Formula  Space group  Theory  Remark  ΔE_mix vs. Fd3̄m Y₂Hf₂O₇ and Fd3̄m Y₂Zr₂O₇ [meV atom⁻¹]
Y₂HfZrO₇  Imma, no. 74  DFT-LDA  doubtful: it includes the strain energy of another functional's geometry  0.253